InMnF3 (space group Ama2), (010) surface, 13.5 Å film; DFT-HSE06 (remark: not the ground state; doubtful: it includes the strain energy of another functional's geometry); surface formation energy: 0.11 J/m²
KCuCl2 (space group R-3m), (11-20) surface, 9.7 Å film; DFT-PBEsol; surface formation energy: 0.11 J/m²
RhPSe (space group P213), (110) surface, 8.2 Å film; SevenNet-l3i5 (machine-learned potential); surface formation energy: 1.23 J/m²
Ti<sub>2</sub>NbAl<sub>5</sub> (space group I4/mmm, No. 139), (100) face, 7.8 Å thick film; PET-OMat-S (machine-learned potential); surface formation energy: 1.58 J/m²
NbSeI (space group F-43m, No. 216), (001) face, 10.7 Å thick film; DFT-PBEsol (remark: doubtful: the reference from which the result counts may be unsound); surface formation energy: 0.22 J/m²
RbAlS2 (space group Ama2), (110) surface, 7.8 Å film; HSE12+SOC (remark: doubtful: it includes the strain energy of another functional's geometry); surface formation energy: 0.57 J/m²
Ga5NPAs3 (space group Imm2), (010) surface, 7.6 Å film; DFT-HSE06; surface formation energy: 0.61 J/m²
Sb2OS2 (space group Cmc21), (110) surface, 11.1 Å film; vdW-DF-cx (remark: doubtful: it includes the strain energy of another functional's geometry); surface formation energy: 0.66 J/m²
Mg<sub>3</sub>Au<sub>2</sub>Ag<sub>2</sub> (space group R-3m, No. 166), (0001) face, 6.7 Å thick film; EAM (force field); surface formation energy: 1.10 J/m²
AgInS<sub>2</sub> (space group Pmn2<sub>1</sub>, No. 31), (100) face, 6.2 Å thick film; PET-OMat-S (machine-learned potential); surface formation energy: 0.27 J/m²
Ca6Pt5Ag (space group Cmmm), (010) surface, 14.6 Å film; DFT-r2SCAN; surface formation energy: 0.83 J/m²
La<sub>5</sub>Ag<sub>3</sub> (space group P4/mmm, No. 123), (110) face, 5.3 Å thick film; DFT-PBEsol; surface formation energy: 0.85 J/m²
TaMn<sub>4</sub>Al<sub>3</sub> (space group P4/mmm, No. 123), (110) face, 6.3 Å thick film; DFT-HSE06 (remark: doubtful: it includes the strain energy of another functional's geometry); surface formation energy: 1.62 J/m²
Sr<sub>2</sub>Ag<sub>6</sub>In (space group P-3m1, No. 164), (10-10) face, 15.9 Å thick film; PET-OMAD-S (machine-learned potential); surface formation energy: 0.70 J/m²
Sr<sub>2</sub>CaBN<sub>3</sub> (space group P4/mmm, No. 123), (110) face, 7.8 Å thick film; DFT-PBEsol; surface formation energy: 0.54 J/m²
TaPt<sub>2</sub> (space group Pnma, No. 62), (001) face, 12.8 Å thick film; EAM (force field); surface formation energy: 2.25 J/m²
BaCd<sub>2</sub> (space group Imma, No. 74), (110) face, 11.0 Å thick film; DFT-HSE06 (remark: doubtful: it includes the strain energy of another functional's geometry); surface formation energy: 0.57 J/m²
chalcopyrite MgSnSb<sub>2</sub>, (110) face, 9.2 Å thick film; DFT-r2SCAN; surface formation energy: 0.51 J/m²
SrRh<sub>2</sub>Ga<sub>2</sub> (space group P4/nmm, No. 129), (100) face, 8.7 Å thick film; DFT-r2SCAN; surface formation energy: 1.22 J/m²
Fe<sub>5</sub>Ir (space group Cmmm, No. 65), (010) face, 8.6 Å thick film; DFT-HSE06 (remark: doubtful: it includes the strain energy of another functional's geometry); surface formation energy: 1.97 J/m²
K<sub>4</sub>BeP<sub>2</sub> (space group R-3m, No. 166), (11-20) face, 13.8 Å thick film; DFT-PBEsol; surface formation energy: 0.35 J/m²
RuRh<sub>4</sub>Al<sub>5</sub> (space group P4/mmm, No. 123), (101) face, 11.7 Å thick film; DFT-HSE06 (remark: doubtful: it includes the strain energy of another functional's geometry); surface formation energy: 2.93 J/m²
Pb<sub>5</sub>Se<sub>2</sub>Te<sub>3</sub> (space group Immm, No. 71), (100) face, 4.4 Å thick film; DFT-r2SCAN (remark: doubtful: the cells may differ in a second way, such as a distortion that only some of them made, so their differences needn't come from the stated change); surface formation energy: 0.22 J/m²
MoP2 (space group Cmc21), (100) surface, 6.2 Å film; DFT-PBEsol; surface formation energy: 2.54 J/m²
LaRuPdSi<sub>2</sub> (space group I-4m2, No. 119), (100) face, 10.3 Å thick film; r2SCAN+SOC (remark: doubtful: it includes the strain energy of another functional's geometry); surface formation energy: 1.62 J/m²
Na<sub>4</sub>LiI<sub>5</sub> (space group Immm, No. 71), (100) face, 8.9 Å thick film; DFT-r2SCAN; surface formation energy: 0.22 J/m²
CaMg<sub>5</sub>P<sub>4</sub> (space group P-3m1, No. 164), (11-20) face, 4.2 Å thick film; DFT-PBEsol; surface formation energy: 0.88 J/m²
Na<sub>2</sub>ThAg<sub>2</sub>Se<sub>4</sub> (space group C2/m, No. 12), (001) face, 20.8 Å thick film; vdW-DF2 (remark: doubtful: it includes the strain energy of another functional's geometry); surface formation energy: 0.27 J/m²
LuBiO<sub>4</sub> (space group P2/c, No. 13), (001) face, 10.8 Å thick film; DFT-PBEsol; surface formation energy: 1.21 J/m²
RbK2SnSb3 (space group Cm), (010) surface, 6.5 Å film; HISS+SOC (remark: doubtful: it includes the strain energy of another functional's geometry); surface formation energy: 0.30 J/m²
Rh3NiB2 (space group C2/m), (100) surface, 10.9 Å film; DFT-HSE06 (remark: doubtful: it includes the strain energy of another functional's geometry); surface formation energy: 2.45 J/m²
HfPtNiIn (space group F-43m), (110) surface, 11.3 Å film; HISS+SOC (remark: doubtful: it includes the strain energy of another functional's geometry); surface formation energy: 1.62 J/m²